Computed values

compound  space group  case  functional  remark  result
Al₃AsP₂  Imm2, #44  -  PET-OMAD-S+D3(BJ) (machine-learned potential)  -  V/N 20.7 Å³ per atom
elpasolite-type AgCs₂F₆In  -  -3% axial strain in the [001] direction  GLLB-SC  -  electron effective mass 0.50 m₀
AlGa₂N₃  P3m1, #156  -  LDA  -  V/N 11.1 Å³ per atom
S₈Sn₃V  -  2D sheet  GGA-PBE  doubtful: a missing or small moment may come from starting with too little spin, or none  DOS within ~0.2 eV of E_F 0.508 states/eV per atom
ordered Si₀.₅Sn₀.₅  P3m1, #156  (112̄0) in-plane biaxial strain of +1%  GGA-PBEsol  -  V/N 27.1 Å³ per atom
O₄SnTi  F4̄3m, #216  -  r²SCAN  -  V/N 26.4 Å³ per atom
ordered In₀.₅Al₀.₅Te  R3̄m, #166  -  r²SCAN  -  DOS within ~0.2 eV of E_F 0.161 states/eV per atom; average v_F 7.272 10⁵ m/s
HfNbS₄  -  2D sheet, +2% equibiaxial in-plane strain  GGA-PBE  -  DOS within ~0.2 eV of E_F 0.494 states/eV per atom; energy difference ΔE with respect to the unstrained lattice 7.946 meV/atom; mean in-plane 2D stress (positive = tensile) 1.838 N/m